Crystal, Symmetry, System, Method, Remark, Result
clean GaAs(110) slab, -, "Cl atom (in Cl3Hf; bonded to Hf; one of 3 alike) of the adsorbed product of the step HfCl4 → HfCl3* + Cl*, adsorbate coverage of 0.74 per nm²", HSE06 ΔSCF on r2SCAN+rVV10 geometries, "its lab check passed, but had no case like this; the product may have lower forms", chlorine 2p3/2 ionisation energy referred to the adsorbate-free surface's vacuum level after calibration against a single measured line 204.79 eV
V_O in an Mo(110)/m-HfO2(010)/Mo(110) stack with 5.6 extra O atoms per nm², -, "within the monoclinic HfO2 layer, d = 6.9 Å from the electrode's outermost plane, interface 2, 4 Hf neighbours, 9.4×10¹³ cm^-2", LAK, one site in one model, defect charge q for the Fermi level at that of the electrode 0.00 e; defect-to-electrode electron transfer (Bader charge analysis) 0.00
Si, -, "Zn_Si-Fe_i associate, charge -1, spin 3/2, about C3v symmetry, nucleus: Si with 4 Si at 2.34 to 2.37 Å, 4.44 Å from the atom with the most spin, mean of 6 alike", DFT-HSE06, -, atomic spin population (Voronoi partitioning) 0.006 electrons; s-orbital spin population in the atom's PAW sphere 0.001 electrons; net p-electron spin within the atom's projector augmented-wave sphere 0.001 electrons
gas-phase bond fission of RuClBr2 yielding RuClBr + Br, -, -, CCSD(T)//ωB97X-D3(BJ), not checked against measurements, BDE(0 K) 1.91 eV
the gas-phase dissociation GeH(NMe2)2 → Ge(NMe2)2 + H, -, -, ωB97M-V//ωB97X-D3(BJ), not checked against measurements, BDE(0 K) 1.27 eV
"a-InGaZnO4 (low density, 5.53 g/cc)", -, "O atom (bonded to 1 Ga and 2 Zn; 3.88 Å from the defect) at an O vacancy (charge +2; the missing O was bonded to 1 In, 1 Ga and 2 Zn; nearest metals Ga at 2.4 Å, In at 2.5 Å, Zn at 2.5 Å, Zn at 2.8 Å and Ga at 3.2 Å)", DFT-r2SCAN, "not checked against measurements; a learned potential made the glass; without the cell's charged background, about 0.2 eV higher per unit of positive charge; with the core hole its sign may differ", "O 1s XPS binding energy shift (initial-state approximation) referenced to the mean of all O sites in the defect-free film -0.06 eV; initial-state contribution to the O 1s binding energy shift, referenced to the same atom with no defect present 0.06 eV"
amorphous In-Ga-Zn oxide (In:Ga:Zn = 2:3:1), -, "Zn atom (bonded to 4 O; 3.52 Å from the defect) at an O vacancy holding one H (charge -1; as H on metal; the missing O was bonded to 1 In and 2 Ga; nearest metals Ga at 2.0 Å, In at 2.1 Å, Ga at 2.2 Å, Ga at 2.6 Å and Ga at 3.4 Å)", HSE06 on r2SCAN geometries, "such values missed their lab check; a learned potential made the glass; it may ionize in a larger cell; metals trap two of the electrons, and in HSE06 such forms are almost never as stable as charge +1", zinc-67 quadrupolar coupling C_Q -34.7 MHz
the reaction Co(CH3C(O)CHC(CH2)O)(acac)2* → Co(acac)2* + CH3C(O)CHC(CH2)O* on Al/Co-terminated CoAl(110), -, acac: acetylacetonate, optB88-vdW//rev-vdW-DF2, "this method puts whole depositions too far uphill; close to its periodic image, so may depend on the cell's size", reaction energy for separately adsorbed reactants and products -0.51 eV
"CoSi2 (fluorite, C1), Σ11 (113)[1-10] symmetric tilt GB, Ni on Si site", -, 1 solute atom per 0.94 nm², DFT-PBEsol, not checked against measurements; the fracture surfaces are metastable, "ΔW_sep per solute atom (Rice-Wang), as-cleaved solute site, negative for embrittlement 0.92 eV"
cubic AlRu, No. 221, "step along [011] on the Al-terminated (100) surface, unreconstructed, one layer high, from the vicinal (5 -1 1) surface with terraces 10.5 Å wide, third lowest-energy edge termination in PBEsol at midway chemical potentials, whose least coordinated atom is Al with 7 neighbours, with 1 fewer Al atom per period than the crystal and its terraces would have, for the Al atom with 12 neighbours within 3.09 Å", DFT-PBEsol, -, outward relaxation perpendicular to the vicinal surface relative to the bulk-terminated position -0.06 angstrom; average change from bulk in the lengths of bonds to neighboring atoms -1.0 %
β-Si3N4(0001) with 6.0 Cl and 6.0 NH per nm², -, "recoil ejection of Cl from the surface, 1.50 nm² slab at 0 K, outermost Cl with 1 bond to substrate Si, launched at 5.867 eV along the outward normal, single run", r2SCAN molecular dynamics, the fragment may still share charge with the slab where its flight was stopped, height of the Cl atom above its initial position at 10.3 fs 0.56 angstrom; height of the Cl atom above its initial position at 20.8 fs 1.06 angstrom; height of the Cl atom above its initial position at 32.8 fs 1.54 angstrom; height of the Cl atom above its initial position at 46.3 fs 2.00 angstrom; height of the Cl atom above its initial position at 64.3 fs 2.53 angstrom
substitutional Zr on the Ti site at the 180° domain wall lying in the (100) plane of tetragonal PbTiO3, -, "under SrTiO3 epitaxial constraint on a and b, charge state 0, defect at (0.5, 0.5, 0.5) in paraelectric-cell coordinates, wall area per defect 65 Å², wall advancing as a flat plane", r2SCAN+rVV10, not checked against measurements, "barrier to the wall stepping through the defect in the more favourable direction 0.224 eV; Ea for the wall step through the defect, harder direction 0.224 eV; overall activation energy for the domain wall to cross the defect, easier direction 0.392 eV; overall energy barrier for the domain wall to pass the defect, harder direction 0.392 eV; domain-wall motion barrier without the defect, for the same wall area 0.317 eV"
gas-phase reaction Al(CH3CH(CH3)O)(CH3)2 + SiH(OSiH3)3 → Al(Si(OSiH3)3)(CH3)2 + CH3CH(CH3)OH, -, second reactant: a molecular model of a hydride; surface modeled: silica, PBE0-D3(BJ)//ωB97X-D3(BJ), "not checked against measurements; the new group bends back onto the metal, which a surface may not allow", reaction enthalpy ΔHr (298 K) 137.0 kJ mol⁻¹
amorphous Al2O3 on an amorphous Si3N4 substrate, -, Si atom (bonded to 2 O at 1.65 to 1.68 Å and 2 N at 1.71 to 1.76 Å; at the interface) in a stack, r2SCAN ΔSCF on HSE06 geometries, atoms' shifts narrowly missed their lab check; one small model of the interface; the frozen core made Si's shifts 12% too large in test molecules, Si 2p binding energy shift relative to the average inside the amorphous Si3N4 1.32 eV
the aqueous cleavage of the Si-O bond of Si(OH)3-OAl(OH)3⁻ (a cluster model of a silicate of Al) by HF, -, "3 further explicit waters, etchant at 1 mol/L, an alternative to the lowest path found, associative path", ωB97M-V/SMD//B3LYP-D4, "this method missed its lab check; the metal has fewer neighbors than in many solids, so may react far more easily than its film; the metal may hold too few waters; forms with a further bridge, which can be much lower, were left out", maximum Gibbs energy rise from the reactants or any minimum to a later transition state at 25 °C 70.2 kJ mol⁻¹
gas-phase reaction ZnEt2(thf) → ZnEt2 + THF, -, thf: tetrahydrofuran, r2SCAN-D4//PBE0-D3(BJ), not checked against measurements, ΔH_diss(298 K) of the bond 30.7 kJ mol⁻¹
the aqueous reaction H2SO4 + W(O)2(OH)(OW(O)2(OH)) → W(O)2(OH)(OS(O)2(OH)) + W(O)2(OH)2, -, "undissociated molecules at 1 mol/L in pure water, no explicit solvent", ωB97M-V/C-PCM//B3LYP-D4, checked against only a few measurements, reaction free energy at 25 °C 28.4 kJ mol⁻¹
the reaction CH2NH* → CH2N* + H* on Ir(111), -, -, rev-vdW-DF2, this method missed its lab check, "barrier height from the adsorbed reactant to the transition state 1.26 eV; apparent activation barrier, referenced to the gas-phase reactant -0.65 eV"
ZnO, -, "Al_Zn-V_Zn associate, global-minimum configuration found for each charge state", DD-r2SCAN, not checked against measurements, "minimum eigenvalue of the elastic dipole tensor P(q = -1), electron chemical potential at the VBM (positive for a defect that expands the host) -4.0 eV; intermediate principal value of the force dipole tensor (elastic dipole, positive for dilation of the crystal) in the -1 charge state, EF at the valence band top -3.3 eV; P1 in the -1 charge state for EF = Ev (elastic dipole principal values ordered P1 ≥ P2 ≥ P3, positive for dilatation of the crystal) -1.9 eV"
"NH2 adsorbed on fluorinated β-Ga2O3(010), with 2.9 terminal F and 8.7 bridging F per nm²", -, "coverage 0.73 per nm², intact", r2SCAN+rVV10, "the surface is metastable, as it has a lower form", net Bader charge of the adsorbate 0.17 e; change in vacuum level on adsorption -0.69 eV; magnitude of the net Hirshfeld spin moment on the adsorbate 0.94 μ_B
"splitting of surface-bound Si3H8 into surface-bound SiH3SiHSiH3 and one hydrogen adatom on the nickel/silicon-terminated (010) face of NiSi (b the shortest axis, c the longest)", -, -, harmonic transition-state theory on r2SCAN+rVV10//rev-vdW-DF2, the same calculation in rev-vdW-DF2 missed its lab check on barriers; an adsorbate has partly split; further bonds break past the saddle, log10 of the forward rate coefficient in s⁻¹ at 200 °C 11.1; log10 of the forward rate coefficient in s⁻¹ at 300 °C 11.4; log10 of the forward rate coefficient in s⁻¹ at 400 °C 11.7
gas-phase dissociative electron attachment e⁻ + SeH(SMe) → Se(SMe) + H⁻, -, -, r2SCAN-D4//ωB97X-D3(BJ), not checked against measurements, "Eth (thermochemical, 0 K) 1.95 eV"
elementary step Rh(C2H5)F* → Rh(C2H5)* + F* at the Al/Rh-terminated (110) surface of RhAl, -, -, r2SCAN+rVV10//rev-vdW-DF2, the same calculation in rev-vdW-DF2 missed its lab check, barrier height from the adsorbed reactant to the transition state 0.09 eV
PtAl, P213, "free-standing 0.34 nm thick (110) film, 6 atomic layers, both faces Al-terminated and cut 0.65 Å above the next Al/Pt layer", RPBE on rescaled r2SCAN geometries, not checked against measurements, E − E_bulk per atom at 0 K 0.773 eV/atom; effective surface energy γ_eff at 0 K (excess energy per nominal area) 1.43 J/m^2